Na1 O6 Rb1 Sb2 (space group No. 162) | r2SCAN+rVV10 | V/N: 16 Å^3/atom